Simulation summary

At the r²SCAN+rVV10 level, CaO2 (space group Pa-3) shows a magnetic moment of 0.00 μB per atom.

At the HSE06 level, rhombohedral Sc$_7$AlO$_{12}$ (space group #148) shows an energy relative to the most stable decomposition products of 2 meV atom⁻¹.